First-principles data

When substitutional N at the O site in a-InGaZnO with In:Ga:Zn = 5:1:3 (on a host O site, original nearest neighbours Zn (1.91 Å), Zn (1.99 Å) and In (2.25 Å)) is calculated with r2SCAN meta-GGA (remark: a learned potential made the glass; not checked against measurements, and a related check on crystals missed; one site in one model), the transition level (1+/1-) above E$_v$ is 0.56 eV.
We ran optB88-vdW//rev-vdW-DF2 on the reaction RuCl2(CO)3* + Si* → RuCl(CO)3* + SiCl* on Ru/Si-terminated CsCl-type RuSi(110) (remark: this method puts whole depositions too far uphill) and found that its ΔE of reaction with adsorbates at infinite separation is -0.86 eV.
When the gas-phase ion-pair formation e⁻ + MoCl4(NMe2) → MoCl4⁻ + NMe2⁺ + e⁻ is calculated with PBE0-D3(BJ)//ωB97X-D3(BJ) (remark: not checked against measurements; a ground state's spin is unsure; the ion is taken intact, though it has a lower isomer), the thermodynamic energy threshold E$_{thr}$ at 0 K is 7.71 eV.
We ran HSE06 on r2SCAN geometries on an O atom (bonded to 1 In and 2 Ga at 1.88 to 2.13 Å) in amorphous 2:2:1 indium-gallium-zinc oxide (quenched, defect-free, sample ID 1) (remark: such values missed their lab check; a learned potential made the glass) and found that its ¹⁷O C_Q is 5.34 MHz.
We ran DFT-LDA on the 4-formula-unit SrTiO$_3$ perovskite supercell with 1 Hf substituted for Ti ((001) epitaxial film at a biaxial misfit strain of 0%, P1 phase, pseudocubic axes chosen so that a ≤ b) (remark: the same calculation in r2SCAN+rVV10 missed its lab check; for one orientation of the dopants; the cell is polar, so this may be a frozen ferroelectric's response; its symmetry isn't settled; r2SCAN+rVV10 missed a lab check of how strain shifts anatase's soft mode; omits the quantum motion that keeps real SrTiO3 non-polar) and found that its soft-mode frequency ω$_s$ in the a direction is 91 cm-1, its soft-mode frequency (E ∥ b) is 23 cm-1, its soft TO mode frequency for E ∥ c is 54 cm-1, its soft-mode fraction of the ionic dielectric tensor component ε$_{ion}$,aa is 0.15, its Δε$_{soft}$/ε$_{ion}$ along b is 0.23 and its soft-mode fraction of the ionic dielectric constant along c is 0.12.
When the 180° domain wall on (100) in polar orthorhombic (Pca21) Hf0.5Zr0.5O2 (with the tetragonal pattern kept and the polar layers in register, cations ordered in planes that alternate along c, at -1% biaxial strain across the polar axis) is calculated with r2SCAN+rVV10 (remark: not checked against measurements), the polarisation change across the wall, with oxygen remaining in its cation tetrahedron is 114.2 μC cm⁻² and the excess length normal to the domain wall is 1 pm.
We ran optB88-vdW//rev-vdW-DF2 on the decomposition of surface-bound CH$_2$C(O)CHCHC(CC)CC to surface-bound CH$_2$C(O)CHCC(CC)CC and hydrogen adatom on Ru(10$\bar{1}$1) (remark: the same calculation in rev-vdW-DF2 missed its lab check) and found that its energy barrier for the surface reaction from the adsorbed initial state is 0.94 eV.
We ran HSE06 hybrid DFT on the Σ19 (331)[1-10] symmetric tilt grain boundary in diamond-cubic C (remark: from thin grains and few k-points, so it can be tenths of an eV off) and found that its computed forbidden gap is 5.01 eV, its highest occupied level vs. bulk VBM is -0.14 eV and its lowest unoccupied level minus the bulk CBM is -0.48 eV.
When Ge substituting for Mo in free-standing monolayer 2H-MoTe$_2$ is calculated with dielectric-dependent range-separated hybrid r2SCAN (remark: a charge is only barely stable), the highest thermodynamically stable charge state is 1 e and the most negative stable charge state is -2 e.
When an isolated pair of neutral Ta and Bi atoms (lowest electronic state found, relative to the separate atoms) is calculated with scalar-relativistic PBE0 (remark: not checked against measurements; lacks spin-orbit coupling, which matters here), the interatomic potential energy U(r) at r = 1.2 Å is 150.0 eV, the interatomic potential energy U(r) at r = 1.3 Å is 99.81 eV, the interatomic potential energy U(r) at r = 1.4 Å is 66.27 eV, the interatomic potential energy U(r) at r = 1.5 Å is 43.98 eV, the interatomic potential energy U(r) at r = 1.6 Å is 29.04 eV and the interatomic potential energy U(r) at r = 1.8 Å is 11.53 eV.
We ran scalar-relativistic MP2 on a pair of neutral Na and Ni atoms in vacuum (lowest-lying state found, measured from the free-atom dissociation limit) (remark: not checked against measurements) and found that its interatomic potential energy U(r) at r = 1.1 Å is 28.66 eV, its interatomic potential energy U(r) at r = 1.2 Å is 17.69 eV, its interatomic potential energy U(r) at r = 1.3 Å is 11.10 eV, its interatomic potential energy U(r) at r = 1.4 Å is 7.060 eV, its interatomic potential energy U(r) at r = 1.5 Å is 4.495 eV and its interatomic potential energy U(r) at r = 1.6 Å is 2.790 eV.
When BaTl$_4$ (C2/m) (r2SCAN-optimized geometry with lattice parameters b < c < a) is calculated with r2SCAN with spin–orbit coupling + Boltzmann transport with a constant mean free path (remark: not checked against measurements), the orbital magnetoresistance with the field perpendicular to the current (three-axis average, field × mean free path = 100 T nm) is 3.3 %, the orbital magnetoresistance with the field perpendicular to the current (three-axis average, field × mean free path = 1000 T nm) is 83 %, the relative resistivity change from orbital motion in a longitudinal magnetic field, averaged over three axes at Bℓ = 100 T nm is 1.8 % and the relative resistivity change from orbital motion in a longitudinal magnetic field, averaged over three axes at Bℓ = 1000 T nm is 33 %.